HISS predicts that a Br-for-O substitution in alpha-aluminium oxide (net spin 1 μB at charge +2 and 0 μB at charge +1, in a metastable form at charge +1) (remark: one charge is never the lowest (negative U); such values missed their lab check) has a PL FWHM (0 K, electron capture, initial charge +2) of 0.75 eV. transition-state theory on r2SCAN+rVV10 predicts that the etch step (*N)3Si(NH2) + H2O(g) → (*N)3Si(OH) + NH3(g) (H2O replacing NH2) on amorphous Si3N4 substrate covered with NH2 at 4.3 per nm² and NH at 4.3 per nm² (at the Si that starts bonded to N at 1.72, N at 1.75, N at 1.77 and N at 1.77 Å, whose 1.72 Å bond breaks, 1.16 nm² cell) (remark: this method missed its lab check on barriers; its edge-sharing tetrahedra may be unusually reactive; one patch of a glass that a learned potential made; one site of one small amorphous model; the surface is metastable, as it has a lower form) has a decadic logarithm of the barrier-crossing frequency per vacant site in s⁻¹ from the gas at 1 Torr and 250 °C of -7.3, a decadic logarithm of the barrier-crossing frequency per vacant site in s⁻¹ from the gas at 1 Torr and 600 °C of -3.8, a log10 of the rate constant in s⁻¹ for reaction from the adsorbed state at 25 °C of -14.5, a log10 of the rate constant in s⁻¹ for reaction from the adsorbed state at 250 °C of -3.3 and a log10 of the rate constant in s⁻¹ for reaction from the adsorbed state at 600 °C of 2.7. CCSD(T)//ωB97X-D3(BJ) predicts that the SrF + F⁻ channel of DEA to gaseous SrF2 (remark: not checked against measurements) has a 0 K thermochemical threshold energy of 2.53 eV. r2SCAN meta-GGA gives an extra Cu atom in amorphous SiO2 of low density (charge 0, mean over cells) (remark: the glass is a bond-switching model) a Bader charge of Cu at the start of migration of 0.42 e, a total spin magnetic moment at the initial NEB endpoint of 1 Bohr magnetons, a first-neighbor distance of Cu at the starting point of the migration path of 1.93 Å and a strain energy of the glass in the initial state of migration of 3.21 eV. HSE06 on r2SCAN geometries predicts that a Ga atom (bonded to 4 O at 1.84 to 1.86 Å) in non-crystalline Ga2O3 (defect-free, quenched sample 4) (remark: such values missed their lab check; a learned potential made the glass) has a C_Q (e²qQ/h) of ⁷¹Ga of 13.6 MHz. HISS gives a Si dangling bond (backed by two Si and one O) with added H near the interface of HfO2/nitrided SiO2 on Si(001) (0.4 Å into the Si from interface 1, the upper (001) face of Si against SiO2) (remark: one site in one model; shallow levels aren't counted; a lower structure may be missing) a stable charge q for EV ≤ EF ≤ EC of Si of 0.00 e. PBE0-D3(BJ) on r2SCAN+rVV10 geometries gives the reaction B-C + HF → B-F + H-C of one molecule with one B-C bond in amorphous SiBCN with 8% H (modelled as Si28B24N54C8H10) (at one 1.57 Å bond picked as typical, with the attacked B bonded to 2 N and 1 C, and the leaving C to 2 B and 2 Si at angles of 108°, 113° and 114° to the bond) (remark: the glass is a bond-switching model; this glass's gap and easiest reactions may be those of defects) a computed electronic gap of the cell at k = 0 before the gas molecule enters of 3.82 eV. scalar-relativistic PBE0 predicts that a pair of neutral Sn and Ta atoms in vacuum (lowest electronic state found, head-on collision, by centre-of-mass energy) (remark: not checked against measurements) has a distance of closest approach r0 at E = 300 eV of 0.982 Å, a distance of closest approach r0 at E = 1000 eV of 0.737 Å and a distance of closest approach r0 at E = 3000 eV of 0.543 Å. optB88-vdW//r2SCAN+rVV10 predicts that tetrakis(dimethylamido)titanium adsorbed on a full inhibitor layer of (dimethylamino)trimethylsilane (bound by SiMe3(NMe2) → SiC5H14N* + ½ H2; 1.9 per nm²) on clean Ru(0001) surface (1.57 nm² cell) (remark: not checked against measurements) has an adsorption energy for molecular (undissociated) adsorption, negative if favorable of -0.84 eV. r2SCAN + Boltzmann transport with electron-phonon scattering gives delta′-Ti2N in I41/amd (remark: this method missed its lab check on Hall coefficients for a constant mean free path) a weak-field ordinary Hall coefficient at 295 K with the magnetic field along the a axis of 4.18 ×10⁻¹⁰ m³/C, an initial slope dρ_H/dB of the ordinary Hall resistivity at 295 K for B ∥ c (negative if electron-like) of 1.47 ×10⁻¹⁰ m³/C, an ordinary RH at 295 K (low-field limit, directional average, negative if electron-like) of 3.27 ×10⁻¹⁰ m³/C and a phonon-limited μH at 295 K (from directional averages) of 8.7 cm² V⁻¹ s⁻¹. r2SCAN on r2SCAN+rVV10 geometries predicts that a surface In atom (bonded to 3 P, and to F of the adsorbate; 0.3 Å below the adsorbate-free surface's top heavy atom) beside reacted XeF2 (split into Xe (with no bond to the surface), F (on P) and F (on In)) on clean InP(110) surface (coverage 0.68 per nm²) (remark: other products may be lower) has an atoms-in-molecules (AIM) charge on In in the ground state of 1.20 e and a QTAIM charge of In in the presence of the core hole, including the hole's charge of 1.40 e. HSE06 hybrid DFT predicts that amorphous indium gallium zinc oxide (In:Ga:Zn = 1:3:6 in atomic ratio) with interstitial oxygen (at a site where it rests at charge 0 as a peroxide ion, with O bonded to Zn at 1.92 Å, Zn at 1.95 Å, Zn at 2.24 Å, and O bonded to Zn at 1.98 Å, Zn at 2.10 Å, Fermi level at the conduction band minimum, against ½O2) (remark: a learned potential made the glass; not checked against measurements, and a related check on crystals missed; one site in one model; includes a lasting rearrangement of the glass) has an energy required to form the defect in charge state -2 of -0.99 eV. rev-vdW-DF2 predicts that Si2H6 adsorbed on TiN(111), with a full layer of O in the places of the next N, and H on one O in three (coverage 1.08 per nm², intact) (remark: not checked against measurements; an idealized termination) has a binding energy to the surface (negative if bound) of -0.39 eV. HSE06 on r2SCAN+rVV10 geometries predicts that antipolar orthorhombic Pbca ZrO2 with cation fractions of 3.12% lutetium and 3.12% niobium (stress-free, one quasi-random Zr30LuNbO64 cell) (remark: not checked against measurements) has a computed bandgap energy (counting any defect levels) of 4.7 eV. transition-state theory on HSE06-D3(BJ)//r2SCAN+rVV10 predicts that the reaction O-H* + MoO2Cl2 → O-MoO2Cl* + HCl on OH- and H-passivated Si(100)-(2×1) with one of each on every dimer and the OH groups lined up on a single side of the row (1.18 nm² cell, gas at 10 Pa) (remark: r2SCAN+rVV10 missed its lab check on sticking probabilities) has a log10 of the site-normalized net reaction rate in s⁻¹ at 150 °C, with competing channels neglected of 2.8, a log10 of the site-normalized net reaction rate in s⁻¹ at 250 °C, with competing channels neglected of 2.0, a log10 of the site-normalized net reaction rate in s⁻¹ at 350 °C, with competing channels neglected of 1.5 and a log10 of the site-normalized net reaction rate in s⁻¹ at 450 °C, with competing channels neglected of 1.2. HSE06 hybrid DFT predicts that a C interstitial defect in rutile magnesium difluoride in P4_2/mnm has a shortest C–F bond length, q = +4 of 1.30 Å, a shortest C–F bond length, q = +2 of 1.39 Å, a shortest C–F bond length, q = 0 of 1.35 Å and a shortest C–F bond length, q = -1 of 1.50 Å. r2SCAN with semicore states predicts that an O atom (bonded to 2 In and 1 Zn at 1.87 to 2.10 Å) in low-density a-InGaZnO4 model with ρ = 4.75 g·cm⁻³ (defect-free, quenched sample 4) (remark: such values missed their lab check; a learned potential made the glass) has a C_Q(¹⁷O) of 5.00 MHz. DFT (PBEsol) gives In-substituted wurtzite Al0.67Sc0.33N (12.5% cation-site substitution) (stress-free, one quasi-random Al26Sc16In6N48 cell) (remark: not checked against measurements) a unit-cell parameter a of 3.313 Å and a c-axis lattice constant of 5.089 Å. r2SCAN meta-GGA gives Ga1 Hf2 in I4/mcm (r2SCAN structure) a (ρ₀λ)_a, constant mean free path of 15.3 ×10⁻¹⁶ Ω m², a c-axis ρ₀λ figure of merit in the constant-mean-free-path approximation of 8.22 ×10⁻¹⁶ Ω m² and a resistivity scaling figure of merit ρλ (constant-λ approximation, from orientation-averaged σ) of 11.9 ×10⁻¹⁶ Ω m². CCSD(T)//ωB97X-D3(BJ) gives the gas-phase ion-pair formation e⁻ + MnMe(CO)2 → Mn(CO)2⁺ + CH3⁻ + e⁻ (remark: not checked against measurements) a 0 K thermochemical threshold energy of 8.71 eV. ωB97X-D3(BJ) gives the homogeneous gas-phase protolytic reaction between TiBr4 and HCl producing TiBr3Cl and HBr a ΔS of reaction at 1 bar and 298 K of 15.2 J/(mol K) and a ΔZPE_rxn of -0.7 kJ/mol. LAK on r2SCAN geometries predicts that a Ga atom (bonded to 4 O; 3.55 Å from the defect) (the lower in coupling of 2 such) at an O vacancy holding two H (charge +2; as one H on metal and a hydroxyl; the missing O was bonded to 3 Ga; nearest metals Ga at 1.6 Å, Ga at 2.0 Å, Ga at 2.3 Å, Zn at 3.1 Å and Ga at 3.2 Å) in amorphous Ga-Zn oxide (Ga:Zn = 2:1) (remark: such values missed their lab check; a learned potential made the glass) has a C_Q (e²qQ/h) of ⁷¹Ga of -20.7 MHz. transition-state theory on ωB97M-V//r2SCAN+rVV10 gives tricarbonyl(trimethylenemethane)ruthenium adsorbed on a full inhibitor layer of CF3COOH (bound by CF3COOH + OH* → C2O2F3* + H2O; 3.4 per nm²) on a-SiO2 (4.1 OH/nm²) (1.45 nm² cell, gas at 10 Pa) (remark: not checked against measurements; one patch of a glass that a learned potential made; the slab has a lower form; with estimated vibrations) a log10(equilibrium coverage) of the molecularly adsorbed species at 250 °C, as a fraction of sites and with reactions neglected of -8.5. r2SCAN meta-GGA predicts that interstitial F in amorphous In-Zn oxide (In:Zn = 1:1) (at a site where it rests at charge -1 as a fluoride ion, with F bonded to In at 2.14 Å, In at 2.29 Å, Fermi level at the conduction band minimum, against ½F2) (remark: a learned potential made the glass; not checked against measurements; one site in one model) has an energy required to form the defect in charge state -1 of -3.09 eV.